Calculated properties

Ti3W in Immm; HSE06 hybrid DFT; average DOS within approximately ±0.2 eV of the Fermi level: 0.784 states/eV per atom; average vF: 3.698 10⁵ m/s
Si3Sn in Pm-3m; HSE06 hybrid DFT (remark: doubtful); average DOS within approximately ±0.2 eV of the Fermi level: 0.388 states/eV per atom